DFT results

crystal	space group	system	method	magnetization M [μ_B/atom]
monoclinic PtNi6Zn2 intermetallic	C2/m, no. 12	(100) slab, film 11.3 angstroms in thickness	HISS	0.61